Compound & System & Theory & Remark & IR intensity per cell from the dynamic dipole normal to the surface [km/mol] \\
\hline
H-covered Si(001)-2×1 & band of the twist of SiH2 bonded to two Si (2 modes per cell) at the reacting site before the step H* + H* → H2(g) (with one atom from each of two neighbouring top atoms that aren't dimerised (SiH-H and SiH-H); each site atom also has an outer H), 2.4 nm² cell & PBEsol & not checked against measurements & 0.0 \\
amorphous SiO2 surface model (OH coverage = 4.1 nm⁻²) & band of the rock of CH3 bonded to N (the 3rd highest in wavenumber of 3 such; 4 modes per cell) at the reacting site before the step O-H* + O-Hf(C5H5)(NMe2)2* → (O)2Hf(C5H5)(NMe2)* + HNMe2 (earlier: HfCp(NMe2)3 binds at O-H and loses NMe2 as HNMe2), 1.5 nm² per periodic cell & rev-vdW-DF2 & not checked against measurements; one small patch, and a learned potential made the glass & 1.7 \\